Computed values

Q: What does PET-OMat-S (machine-learned potential) give for Co (R-3m, rhombohedral)?
A: The C44 is 82.20 GPa, the Voigt-Reuss-Hill Poisson ratio ν_VRH is 0.254, the polycrystalline longitudinal elastic wave velocity vl is 5.628 km s⁻¹, the transverse elastic wave velocity in the polycrystal is 3.230 km s⁻¹ and the Debye temperature ΘD from the average sound velocity is 482.8 K.
Experimentally, Co (P63/mmc) has a transverse speed of sound of 3000 m/s. Experimentally, Co (hcp, P63/mmc) has a longitudinal speed of sound of 5730 m/s (293 K). Experimentally, Co (hexagonal, P63/mmc) has a Poisson's ratio of 0.31. Experimentally, Co (phase not stated) has a Debye temperature of 445 K (low temperature limit).

Task: estimate the MACE-MPA-0+D3(BJ) (machine-learned potential) result for LaScH2ClI3 (P3m1).
Answer: C44 12.56 GPa and Voigt-Reuss-Hill Poisson ratio ν_VRH 0.239

Q: What does MACE-MPA-0 (machine-learned potential) give for HfCrCN (P3m1, trigonal) (remark: not the ground state)?
A: The C44 is 40.10 GPa, the Voigt-Reuss-Hill Poisson ratio ν_VRH is 0.326, the polycrystalline longitudinal elastic wave velocity vl is 5.660 km s⁻¹, the transverse elastic wave velocity in the polycrystal is 2.874 km s⁻¹ and the Debye temperature ΘD from the average sound velocity is 436.4 K.

Q: What does PET-MAD-S 1.6 (machine-learned potential) give for Rh3Zn2Sb (P-3m1)?
A: The C44 is 47.98 GPa, the Voigt-Reuss-Hill Poisson ratio ν_VRH is 0.354, the polycrystalline longitudinal elastic wave velocity vl is 4.705 km s⁻¹, the transverse elastic wave velocity in the polycrystal is 2.236 km s⁻¹ and the Debye temperature ΘD from the average sound velocity is 307.5 K.

Q: What does DFT-PBEsol give for AmBr3 (P63/m, hexagonal)?
A: The C44 is 25.52 GPa, the maximum local spin moment is 5.941 μ_B, the Voigt-Reuss-Hill Poisson ratio ν_VRH is 0.276, the polycrystalline longitudinal elastic wave velocity vl is 2.736 km s⁻¹, the transverse elastic wave velocity in the polycrystal is 1.521 km s⁻¹ and the Debye temperature ΘD from the average sound velocity is 165.3 K.

Q: What does DFT-HSE06 give for TaTi3P2 (I4mm)?
A: The C44 is 99.98 GPa, the Voigt-Reuss-Hill Poisson ratio ν_VRH is 0.268, the polycrystalline longitudinal elastic wave velocity vl is 6.700 km s⁻¹, the transverse elastic wave velocity in the polycrystal is 3.769 km s⁻¹ and the Debye temperature ΘD from the average sound velocity is 510.7 K.

Task: estimate the DFT (LDA) result for TiVS2Se2 (P-3m1, trigonal) (remark: doubtful).
Answer: C44 27.04 GPa and Voigt-Reuss-Hill Poisson ratio ν_VRH 0.197

Q: What does SevenNet-0 (machine-learned potential) give for PbInAsSe (R3m, rhombohedral) (remark: doubtful: the cell is unstable against strain in DFT)?
A: The C44 is 5.16 GPa, the Voigt-Reuss-Hill Poisson ratio ν_VRH is 0.390, the polycrystalline longitudinal elastic wave velocity vl is 2.639 km s⁻¹, the transverse elastic wave velocity in the polycrystal is 1.121 km s⁻¹ and the Debye temperature ΘD from the average sound velocity is 116.2 K.

Task: estimate the SevenNet-l3i5 (machine-learned potential) result for Ca2TeF2 (P-3m1).
Answer: C44 28.05 GPa, Voigt-Reuss-Hill Poisson ratio ν_VRH 0.310, polycrystalline longitudinal elastic wave velocity vl 4.466 km s⁻¹, transverse elastic wave velocity in the polycrystal 2.345 km s⁻¹ and Debye temperature ΘD from the average sound velocity 279.2 K

Task: estimate the PET-OMat-S (machine-learned potential) result for Mn5CoZn4 (P4/mmm, tetragonal) (remark: doubtful: it relaxed to a cell whose proportions differ from the given one's by over 8%).
Answer: C44 98.32 GPa, Voigt-Reuss-Hill Poisson ratio ν_VRH 0.294, polycrystalline longitudinal elastic wave velocity vl 4.599 km s⁻¹, transverse elastic wave velocity in the polycrystal 2.484 km s⁻¹ and Debye temperature ΘD from the average sound velocity 347.6 K

Q: What does PET-OMat-S (machine-learned potential) give for CaLiGe (P63/mmc, hexagonal)?
A: The C44 is 21.20 GPa, the Voigt-Reuss-Hill Poisson ratio ν_VRH is 0.206, the polycrystalline longitudinal elastic wave velocity vl is 4.728 km s⁻¹, the transverse elastic wave velocity in the polycrystal is 2.878 km s⁻¹ and the Debye temperature ΘD from the average sound velocity is 338.8 K.

Q: What does DFT-HSE06 give for MgZn3Se4 (P-43m)?
A: The C44 is 34.29 GPa, the Voigt-Reuss-Hill Poisson ratio ν_VRH is 0.312, the polycrystalline longitudinal elastic wave velocity vl is 4.445 km s⁻¹, the transverse elastic wave velocity in the polycrystal is 2.323 km s⁻¹ and the Debye temperature ΘD from the average sound velocity is 268.4 K.

Q: What does MACE-MPA-0 (machine-learned potential) give for LiZn2ScO4 (I-42m, tetragonal)?
A: The C44 is 54.36 GPa and the Voigt-Reuss-Hill Poisson ratio ν_VRH is 0.328.

Q: What does DFT-PBEsol give for RhGa2 (Fm-3m) (on the lattice of RhSn2)?
A: The C44 is 20.03 GPa, the Voigt-Reuss-Hill Poisson ratio ν_VRH is 0.166, the polycrystalline longitudinal elastic wave velocity vl is 2.661 km s⁻¹, the transverse elastic wave velocity in the polycrystal is 1.685 km s⁻¹ and the Debye temperature ΘD from the average sound velocity is 199.7 K.

Q: What does PET-MAD-S 1.6 (machine-learned potential) give for BaZnGa2Ge (I-4m2)?
A: The C44 is 38.89 GPa, the Voigt-Reuss-Hill Poisson ratio ν_VRH is 0.273, the polycrystalline longitudinal elastic wave velocity vl is 3.791 km s⁻¹, the transverse elastic wave velocity in the polycrystal is 2.120 km s⁻¹ and the Debye temperature ΘD from the average sound velocity is 250.7 K.

Task: estimate the DFT-PBEsol result for V2GaGe (P63/mmc, hexagonal).
Answer: C44 128.5 GPa and Voigt-Reuss-Hill Poisson ratio ν_VRH 0.358

Task: estimate the PET-OMat-S (machine-learned potential) result for Ta5Al2C3 (R-3m, rhombohedral).
Answer: C44 149.9 GPa, Voigt-Reuss-Hill Poisson ratio ν_VRH 0.247, polycrystalline longitudinal elastic wave velocity vl 5.582 km s⁻¹, transverse elastic wave velocity in the polycrystal 3.235 km s⁻¹ and Debye temperature ΘD from the average sound velocity 444.8 K

Q: What does SevenNet-0 (machine-learned potential) give for Cs5KBi2 (P-6m2, hexagonal)?
A: The C44 is 3.92 GPa, the Voigt-Reuss-Hill Poisson ratio ν_VRH is 0.307, the polycrystalline longitudinal elastic wave velocity vl is 2.006 km s⁻¹, the transverse elastic wave velocity in the polycrystal is 1.059 km s⁻¹ and the Debye temperature ΘD from the average sound velocity is 92.26 K.

Task: estimate the MACE-MPA-0 (machine-learned potential) result for ScZr8 (P6/mmm, hexagonal).
Answer: C44 34.71 GPa, Voigt-Reuss-Hill Poisson ratio ν_VRH 0.300, polycrystalline longitudinal elastic wave velocity vl 4.861 km s⁻¹, transverse elastic wave velocity in the polycrystal 2.596 km s⁻¹ and Debye temperature ΘD from the average sound velocity 302.9 K

Q: What does DFT-PBEsol give for FeRh4ZnSn2 (P4/mmm) (remark: not the ground state)?
A: The C44 is 92.31 GPa, the Voigt-Reuss-Hill Poisson ratio ν_VRH is 0.345, the polycrystalline longitudinal elastic wave velocity vl is 5.170 km s⁻¹, the transverse elastic wave velocity in the polycrystal is 2.518 km s⁻¹ and the Debye temperature ΘD from the average sound velocity is 343.6 K.

Task: estimate the PET-OMAD-S (machine-learned potential) result for Pt2Cu3Al2 (R3m, rhombohedral).
Answer: C44 53.51 GPa, Voigt-Reuss-Hill Poisson ratio ν_VRH 0.328, polycrystalline longitudinal elastic wave velocity vl 4.669 km s⁻¹, transverse elastic wave velocity in the polycrystal 2.365 km s⁻¹ and Debye temperature ΘD from the average sound velocity 331.4 K

Q: What does CHGNet 0.3.0 (machine-learned potential) give for Ba2La2ZnW2O12 (R-3, rhombohedral)?
A: The C44 is 31.94 GPa, the Voigt-Reuss-Hill Poisson ratio ν_VRH is 0.326, the polycrystalline longitudinal elastic wave velocity vl is 4.254 km s⁻¹, the transverse elastic wave velocity in the polycrystal is 2.162 km s⁻¹ and the Debye temperature ΘD from the average sound velocity is 298.1 K.

Task: estimate the EAM (force field) result for Pd2PtNi9 (P4/mmm, tetragonal).
Answer: C44 96.66 GPa, Voigt-Reuss-Hill Poisson ratio ν_VRH 0.335, polycrystalline longitudinal elastic wave velocity vl 4.931 km s⁻¹, transverse elastic wave velocity in the polycrystal 2.455 km s⁻¹ and Debye temperature ΘD from the average sound velocity 360.2 K

Q: What does MACE-MPA-0 (machine-learned potential) give for CuGaSiTe4 (I-4, tetragonal)?
A: The C44 is 24.46 GPa, the Voigt-Reuss-Hill Poisson ratio ν_VRH is 0.270, the polycrystalline longitudinal elastic wave velocity vl is 3.251 km s⁻¹, the transverse elastic wave velocity in the polycrystal is 1.826 km s⁻¹ and the Debye temperature ΘD from the average sound velocity is 194.3 K.

Task: estimate the PET-OMat-S (machine-learned potential) result for ZnCd5S2Te4 (P3m1, trigonal).
Answer: C44 12.56 GPa, Voigt-Reuss-Hill Poisson ratio ν_VRH 0.336, polycrystalline longitudinal elastic wave velocity vl 3.377 km s⁻¹, transverse elastic wave velocity in the polycrystal 1.680 km s⁻¹ and Debye temperature ΘD from the average sound velocity 177.4 K

Q: What does MACE-MPA-0 (machine-learned potential) give for V5Ru2Fe (I4/mmm)?
A: The C44 is 94.40 GPa, the Voigt-Reuss-Hill Poisson ratio ν_VRH is 0.328, the polycrystalline longitudinal elastic wave velocity vl is 6.816 km s⁻¹, the transverse elastic wave velocity in the polycrystal is 3.446 km s⁻¹ and the Debye temperature ΘD from the average sound velocity is 487.7 K.

Q: What does PET-OMat-S (machine-learned potential) give for SrPd3Cu2 (P6/mmm)?
A: The C44 is 44.56 GPa, the Voigt-Reuss-Hill Poisson ratio ν_VRH is 0.300, the polycrystalline longitudinal elastic wave velocity vl is 4.316 km s⁻¹, the transverse elastic wave velocity in the polycrystal is 2.305 km s⁻¹ and the Debye temperature ΘD from the average sound velocity is 293.0 K.

Q: What does SevenNet-0 (machine-learned potential) give for Ti5GeSi2 (I4/mcm, tetragonal)?
A: The C44 is 59.67 GPa, the Voigt-Reuss-Hill Poisson ratio ν_VRH is 0.325, the polycrystalline longitudinal elastic wave velocity vl is 6.609 km s⁻¹, the transverse elastic wave velocity in the polycrystal is 3.368 km s⁻¹ and the Debye temperature ΘD from the average sound velocity is 447.7 K.

Q: What does MACE-MPA-0 (machine-learned potential) give for B4NPAs2 (P-4m2, tetragonal) (remark: doubtful: it relaxed to a cell whose proportions differ from the given one's by over 8%)?
A: The C44 is 133.4 GPa, the Voigt-Reuss-Hill Poisson ratio ν_VRH is 0.277, the estimated Vickers hardness (empirical correlation) is 13.73 GPa, the polycrystalline longitudinal elastic wave velocity vl is 8.209 km s⁻¹, the transverse elastic wave velocity in the polycrystal is 4.559 km s⁻¹ and the Debye temperature ΘD from the average sound velocity is 673.8 K.

Q: What does PET-OMat-S (machine-learned potential) give for Zr4CoNi (I422)?
A: The C44 is 25.29 GPa, the Voigt-Reuss-Hill Poisson ratio ν_VRH is 0.427, the polycrystalline longitudinal elastic wave velocity vl is 4.203 km s⁻¹, the transverse elastic wave velocity in the polycrystal is 1.501 km s⁻¹ and the Debye temperature ΘD from the average sound velocity is 192.2 K.

Task: estimate the DFT-PBEsol result for CsKZn2Bi2 (P-3m1, trigonal).
Answer: C44 10.17 GPa, Voigt-Reuss-Hill Poisson ratio ν_VRH 0.244, polycrystalline longitudinal elastic wave velocity vl 2.708 km s⁻¹, transverse elastic wave velocity in the polycrystal 1.576 km s⁻¹ and Debye temperature ΘD from the average sound velocity 158.6 K

Q: What does PET-OMAD-S (machine-learned potential) give for Ga2BAs2Sb (P3m1, trigonal)?
A: The C44 is 25.84 GPa, the Voigt-Reuss-Hill Poisson ratio ν_VRH is 0.294, the estimated Vickers hardness (empirical correlation) is 5.231 GPa, the polycrystalline longitudinal elastic wave velocity vl is 4.636 km s⁻¹, the transverse elastic wave velocity in the polycrystal is 2.503 km s⁻¹ and the Debye temperature ΘD from the average sound velocity is 300.9 K.